{"compound": "amorphous Hf67Nb33 oxide", "method": "r2SCAN+rVV10", "remark": "a learned potential made the glass", "average BEC of Hf [e]": 5.20, "average BEC of Nb [e]": 5.80, "average BEC of O [e]": -2.49}